Q: What does DFT (r2SCAN) give for Sc₆Pd₅ intermetallic (Cmmm)?
A: The V/N is 19 Å3/atom.

Task: estimate the DFT (r2SCAN) result for lanthanum osmium silicide (LaOsSi) (P4/nmm).
Answer: V/N 22 Å3/atom

Q: What does r²SCAN+U+rVV10 give for thallium bismuth manganese chloride (TlBiMn₂Cl₈) (P1̄)?
A: The V/N is 28 Å3/atom.

Q: What does r²SCAN+rVV10 give for HgAs2 (C2/m)?
A: The V/N is 24 Å3/atom.